r2SCAN-D4/SMD//B3LYP-D4 gives the acid-hydrolytic rupture of the Si–N linkage of Si(NHSiH3)(NH2)2-NH2 (a molecular model of silicon nitride) by H3O⁺ in aqueous media (3 additional explicit H₂O, etchant at 1 mol L⁻¹, associative reaction path) (remark: this method missed its lab check) a Gibbs energy of the product complex relative to the separated reactants (25 °C) of -124.8 kJ/mol. DFT (r2SCAN) gives wurtzite AlN doped with B (16.7% of all cation sites), with the dopants filling adjacent c-planes in sequence (Al40B8N48 cell at its equilibrium lattice parameters) (remark: not checked against measurements) a lattice constant a of 3.082 Å and a lattice constant c of 4.825 Å. ωB97M-V without VV10//ωB97X-D3(BJ) gives gaseous PbMe (name: methyllead) a dipole moment of 0.27 D. DFT-PBEsol predicts that Ru segregated at the Σ3 (112)[1-10] symmetric tilt grain boundary in fcc Rh (area per solute atom of 0.71 nm²) (remark: the same calculation in r2SCAN missed its lab check) has a segregation energy from a substitutional site in bulk Rh (negative if bound) (most stable site) of -0.02 eV. r2SCAN + T-matrix predicts that a molybdenum atom occupying a tin lattice site (Mo_Sn) in rutile SnO2 (defect charge of +2) (remark: not checked against measurements; the defect's scattering is probably a little low; a weak resonance can come from the cell's size; the change in the bonds probably reaches beyond the atoms calculated) has a resonant phonon-scattering frequency of 2.2 THz. DFT (r2SCAN) gives the silicon-hydrogen pair (Si_Hf–H_i) in monoclinic HfO2 (space group P21/c) (charge -1, atom: O with 1 Si at 1.63 Å and 2 Hf at 2.10 to 2.20 Å, 1.6 Å from the defect) a Bader charge of O (ground state) of -1.50 e and a change in the Bader charge of O (from the perfect crystal) of -0.21 e. r2SCAN+rVV10 gives Ti-doped polar orthorhombic Hf0.5Zr0.5O2 (Pca2₁) with Ti on 6.25% of cation sites ((001) epitaxial film, +3% biaxial strain, alloy modeled by one Hf15Zr15Ti2O64 SQS) (remark: not checked against measurements) a lattice constant a of 5.400 Å, a lattice constant b of 5.169 Å and a lattice constant c of 4.981 Å. rev-vdW-DF2 gives iPrOH adsorbed on bare θ-TaN(0001), ending in Ta (intact molecule, surface coverage 1.12 nm^-2) (remark: the same calculation in r2SCAN+rVV10 missed its lab check; the surface is metastable, as it has a lower form; at best metastable, as a reacted form is lower in r2SCAN+rVV10) an adsorption energy (negative if bound) of -1.13 eV. DFT-PBEsol predicts that diffusion of the interstitial H along the coincidence interface of Al3Sc(111) with O-terminated α-quartz SiO2(0001) (matched at 3:4 surface cells, rotated by 30°, SiO2 strained by 1.7% and 1.7%) (remark: the same calculation in r2SCAN missed its lab check; an idealized interface; a lower structure may exist) has a migration barrier (along [10-1]) of 0.90 eV, a migration barrier (along [-12-1]) of 0.90 eV, a migration barrier in the easiest direction minus the bulk's of 0.71 eV and a migration barrier in the easiest direction minus the bulk's, plus the segregation energy of -0.38 eV. r2SCAN+rVV10//rev-vdW-DF2 gives surface-bound CH on the (211) facet of iridium (A = 1.09 nm²) a mean formation energy per adsorbate (12.8 per nm², against CH4(g) and H2(g)) of 1.06 eV, a mean formation energy per adsorbate (14.6 per nm², against CH4(g) and H2(g)) of 1.28 eV and a mean formation energy per adsorbate (16.4 per nm², against CH4(g) and H2(g)) of 1.44 eV. PBE0-D3(BJ) gives the gas-phase reaction Ge(OMe)4 + H2O → Ge(OH)(OMe)3 + MeOH (remark: not checked against measurements; the barrier from the reactants' complex may be much higher) an activation enthalpy at 298 K (one step, from separated reactants) of 46.8 kJ/mol and an activation entropy at 298 K and 1 bar (one step, from separated reactants) of -165 J/(mol K). optB88-vdW//r2SCAN+rVV10 gives the reaction Hf(NMe2)4 → C8H23HfN4* + H* (by C-H scission; Hf(NMe2)4 = tetrakis(dimethylamido)hafnium) at a full inhibitor layer of 1-hexyne (bound by BuCCH → C6H9* + ½ H2; 6.1 per nm²) on Cu (111), bare (supercell area of 1.48 nm²) (remark: not checked against measurements; a surface atom is drawn up, over an unknown barrier; from a constrained structure, not a true saddle) a transition-state energy (relative to the separated reactants) of 4.02 eV and an activation barrier (from the adsorbed state) of 4.66 eV.